Task: estimate the HSE06 + spin-orbit coupling result for Ba2Mg2P3 (C2/m).
Answer: undoped carriers of each sign (600 K) 1.3e+16 per cm³ and undoped carriers of each sign (900 K) 4.8e+17 per cm³

Task: estimate the r2SCAN + spin-orbit coupling result for Ba₅Sb₂OSe (P4/mmm) (remark: The undoped crystal's own electrons and holes change the coefficient by 10 μV/K or more up to 10¹⁸ per cm³ at 900 K, and the second set's often at heavier doping and lower temperature too. Those values hang on the gap, and on giving electrons and holes the same relaxation time. r2SCAN usually makes a gap too narrow. HSE06 gives these bands a gap of 0.94 eV).
Answer: undoped carriers of each sign (600 K) 1.9e+16 per cm³ and undoped carriers of each sign (900 K) 4.1e+17 per cm³

Task: estimate the r2SCAN + spin-orbit coupling result for AlSe (P6₃/mmc).
Answer: undoped carriers of each sign (900 K) 1.8e+16 per cm³

Q: What does HSE06 + spin-orbit coupling give for Ba₂GaGeN (P2₁/m)?
A: The undoped carriers of each sign (300 K) is 1.7e+16 per cm³, the undoped carriers of each sign (600 K) is 1.8e+18 per cm³ and the undoped carriers of each sign (900 K) is 1.1e+19 per cm³.

Q: What does HSE06 + spin-orbit coupling give for alpha-HgI₂?
A: The undoped carriers of each sign (900 K) is 6.6e+14 per cm³.

Task: estimate the HSE06 + spin-orbit coupling result for MoNiP₈ (P3̄1c).
Answer: undoped carriers of each sign (300 K) 4.8e+19 per cm³, undoped carriers of each sign (600 K) 1.2e+20 per cm³ and undoped carriers of each sign (900 K) 2.4e+20 per cm³

Task: estimate the r2SCAN + spin-orbit coupling result for HfCoP (Pnma) (remark: The undoped crystal's own electrons and holes change the coefficient by 10 μV/K or more up to 10²¹ per cm³ at 300 K, up to 10²¹ at 600 K and up to 10²¹ at 900 K, and the second set's often at heavier doping and lower temperature too. Those values, of which some even have their sign reversed, hang on the overlap, and on giving electrons and holes the same relaxation time. r2SCAN can close a real gap. HSE06 gives these bands no gap).
Answer: undoped carriers of each sign (300 K) 1.3e+20 per cm³, undoped carriers of each sign (600 K) 3.1e+20 per cm³ and undoped carriers of each sign (900 K) 6e+20 per cm³

Task: estimate the r2SCAN + spin-orbit coupling result for Zn4Te3Se (P-43m).
Answer: undoped carriers of each sign (900 K) 5.8e+15 per cm³

Task: estimate the HSE06 + spin-orbit coupling result for Bi₂AsS₂ (C2/m).
Answer: undoped carriers of each sign (300 K) 7.4e+17 per cm³, undoped carriers of each sign (600 K) 6.8e+18 per cm³ and undoped carriers of each sign (900 K) 2e+19 per cm³

Q: What does r2SCAN + spin-orbit coupling give for BiInS3 (P21/m) (remark: The undoped crystal's own electrons and holes change the coefficient by 10 μV/K or more up to 10¹⁸ per cm³ at 900 K, and the second set's often at heavier doping and lower temperature too. Those values hang on the gap, and on giving electrons and holes the same relaxation time. r2SCAN usually makes a gap too narrow. HSE06 gives these bands a gap of 1.39 eV)?
A: The undoped carriers of each sign (600 K) is 3.2e+15 per cm³ and the undoped carriers of each sign (900 K) is 2.2e+17 per cm³.

Task: estimate the r2SCAN + spin-orbit coupling result for Rb2SnI6 (Fm-3m) (remark: The undoped crystal's own electrons and holes change the coefficient by 10 μV/K or more up to 10¹⁹ per cm³ at 300 K, up to 10²⁰ at 600 K and up to 10²⁰ at 900 K, and the second set's often at heavier doping and lower temperature too. Those values, of which some even have their sign reversed, hang on the gap, and on giving electrons and holes the same relaxation time. r2SCAN usually makes a gap too narrow. HSE06 gives these bands a gap of 0.56 eV).
Answer: undoped carriers of each sign (300 K) 7.8e+17 per cm³, undoped carriers of each sign (600 K) 8.8e+18 per cm³ and undoped carriers of each sign (900 K) 2.7e+19 per cm³

Task: estimate the r2SCAN + spin-orbit coupling result for ErAgS2 (I41md).
Answer: undoped carriers of each sign (900 K) 2.1e+16 per cm³

Q: What does HSE06 + spin-orbit coupling give for HfTi₂Ni₂Pd₂As₄ (Pm)?
A: The undoped carriers of each sign (300 K) is 1.2e+20 per cm³, the undoped carriers of each sign (600 K) is 2e+20 per cm³ and the undoped carriers of each sign (900 K) is 3.3e+20 per cm³.

Task: estimate the r2SCAN + spin-orbit coupling result for BaPtF (R3̄m) (remark: The undoped crystal's own electrons and holes change the coefficient by 10 μV/K or more up to 10¹⁹ per cm³ at 600 K and up to 10²⁰ at 900 K, and the second set's often at heavier doping and lower temperature too. Those values, of which some even have their sign reversed, hang on the gap, and on giving electrons and holes the same relaxation time. r2SCAN usually makes a gap too narrow. HSE06 gives these bands a gap of 0.75 eV).
Answer: undoped carriers of each sign (300 K) 4.7e+15 per cm³, undoped carriers of each sign (600 K) 1.4e+18 per cm³ and undoped carriers of each sign (900 K) 1.1e+19 per cm³

Q: What does r2SCAN + spin-orbit coupling give for Er₂Mo₂C₃ (C2/m) (remark: The undoped crystal's own electrons and holes change the coefficient by 10 μV/K or more up to 10²¹ per cm³ at 300 K, up to 10²¹ at 600 K and up to 10²¹ at 900 K, and the second set's often at heavier doping and lower temperature too. Those values, of which some even have their sign reversed, hang on the overlap, and on giving electrons and holes the same relaxation time. r2SCAN can close a real gap)?
A: The undoped carriers of each sign (300 K) is 1.7e+21 per cm³, the undoped carriers of each sign (600 K) is 1.8e+21 per cm³ and the undoped carriers of each sign (900 K) is 2e+21 per cm³.

Task: estimate the HSE06 + spin-orbit coupling result for In₂Sn₃S₇ (P2₁/m).
Answer: undoped carriers of each sign (600 K) 5.6e+15 per cm³ and undoped carriers of each sign (900 K) 3.1e+17 per cm³

Task: estimate the r2SCAN + spin-orbit coupling result for CuScTe₂ (C2/m) (remark: The undoped crystal's own electrons and holes change the coefficient by 10 μV/K or more up to 10¹⁸ per cm³ at 300 K, up to 10¹⁹ at 600 K and up to 10²⁰ at 900 K, and the second set's often at heavier doping and lower temperature too. Those values hang on the gap, and on giving electrons and holes the same relaxation time. r2SCAN usually makes a gap too narrow. HSE06 gives these bands a gap of 0.48 eV).
Answer: undoped carriers of each sign (300 K) 1.6e+18 per cm³, undoped carriers of each sign (600 K) 1.6e+19 per cm³ and undoped carriers of each sign (900 K) 4.8e+19 per cm³

Q: What does HSE06 + spin-orbit coupling give for AgInTeSe (I2₁2₁2₁)?
A: The undoped carriers of each sign (600 K) is 4.2e+15 per cm³ and the undoped carriers of each sign (900 K) is 1.2e+17 per cm³.

Q: What does HSE06 + spin-orbit coupling give for GeSiSe₃ (C2/m)?
A: The undoped carriers of each sign (900 K) is 6.4e+15 per cm³.

Q: What does HSE06 + spin-orbit coupling give for KP (P2₁2₁2₁)?
A: The undoped carriers of each sign (900 K) is 2e+15 per cm³.

Task: estimate the HSE06 + spin-orbit coupling result for Tl₆TeO₁₂ (R3̄).
Answer: undoped carriers of each sign (600 K) 3.3e+16 per cm³ and undoped carriers of each sign (900 K) 8.6e+17 per cm³

Task: estimate the HSE06 + spin-orbit coupling result for ZnInGaTe2Se2 (P1).
Answer: undoped carriers of each sign (900 K) 5e+14 per cm³

Q: What does r2SCAN + spin-orbit coupling give for RbSc5Te8 (C2/m) (remark: The undoped crystal's own electrons and holes change the coefficient by 10 μV/K or more up to 10¹⁹ per cm³ at 600 K and up to 10¹⁹ at 900 K, and the second set's often at heavier doping and lower temperature too. Those values hang on the gap, and on giving electrons and holes the same relaxation time. r2SCAN usually makes a gap too narrow. HSE06 gives these bands a gap of 0.71 eV)?
A: The undoped carriers of each sign (300 K) is 1.5e+16 per cm³, the undoped carriers of each sign (600 K) is 1.8e+18 per cm³ and the undoped carriers of each sign (900 K) is 1.3e+19 per cm³.

Q: What does HSE06 + spin-orbit coupling give for MoTe4Br (P-1)?
A: The undoped carriers of each sign (600 K) is 6.9e+14 per cm³ and the undoped carriers of each sign (900 K) is 9.2e+16 per cm³.